According to PET-OMat-S (machine-learned potential), Al3AsSb2 (No. 156) (remark: without LO-TO splitting) has a maximum zone-center phonon frequency (no LO-TO splitting) of 348 cm-1.